Computed values

Compound  Symmetry  Theory  Result
Ti₂MnCoIr₂Ga₂  P4̄m2  DFT-r2SCAN  electrons per atom (filled shells, Ti 3d) 2.9; band centre from the Fermi level (filled shells, Ti 3d) -2.61 eV; electrons per atom (filled shells, Mn 3d) 5.6; band centre from the Fermi level (filled shells, Mn 3d) -3.14 eV; electrons per atom (filled shells, Co 3d) 7.8; band centre from the Fermi level (filled shells, Co 3d) -2.35 eV
In2NpBr8  C2/m  r²SCAN+rVV10  electron mass (along a) 8.1 m_e; electron mass (along b) 17 m_e
SmRu₂Ge₂  I4/mmm  DFT-r2SCAN  plasma frequency 4.47 eV; rms Fermi velocity 5.77 ×10⁵ m/s; resistivity times mean free path 15.0 ×10⁻¹⁶ Ω m²; lowest plasma frequency 3.74 eV; highest plasma frequency 5.66 eV; resistivity times mean free path along best axis 10.0 ×10⁻¹⁶ Ω m²
CaNiAs₂  Cmcm  DFT-r2SCAN  reflectance (450 nm) 40 %; reflectance (550 nm) 45 %; reflectance (633 nm) 51 %; reflectance (650 nm) 53 %
Zr3NiPdAuZn3  P-6  DFT-r2SCAN  electrons per atom (filled shells, Au 5d) 9.6; band centre from the Fermi level (filled shells, Au 5d) -5.41 eV; electrons per atom (filled shells, Zn 3d) 9.9; band centre from the Fermi level (filled shells, Zn 3d) -7.36 eV
C₁₆H₂₀O₂S  P1̄  r²SCAN+rVV10 shifted to the HSE06 gap  refractive index at long wavelengths 1.72; electronic permittivity 2.97; refractive index at 589 nm 1.75; birefringence at long wavelengths 0.236; birefringence at 589 nm 0.265; Abbe number 33
Heusler MgNi₂In  Fm3̄m  DFT-r2SCAN  mean Bader basin volume (Mg) 5.3 Å³; mean Bader basin volume (Ni) 16.8 Å³; mean Bader basin volume (In) 18.4 Å³
Ti₃NbIn  Cmcm  DFT-r2SCAN  states at the Fermi level per eV per atom of its element (Ti 3d) 1.04; states at the Fermi level per eV per atom of its element (Nb 4d) 0.63; states at the Fermi level per eV per atom of its element (In 5s) 0.033; states at the Fermi level per eV per atom of its element (In 5p) 0.25